Simulation summary

formula	symmetry	method	K<sub>0</sub> [GPa]
HfPt2Cu	I4/mmm	r2SCAN	216
Ba6Pd2Zn	P-31m	r2SCAN	16